First-principles data

DFT-PBEsol gives the band of the Si-O stretch of OH bonded to Si (mixed with the motion of the slab's own bonds; bend of OH bonded to Si; the higher in wavenumber of 2 such; one mode per cell) at the reacting site after the step O-H* + SiPh(OMe)3 → O-SiPh(OMe)2* + MeOH on α-cristobalite SiO2(101) with 4.9 single silanols per nm² (1.6 nm² cell) (remark: the product may have lower forms) a mean length of the stretching bonds of 1.612 Å.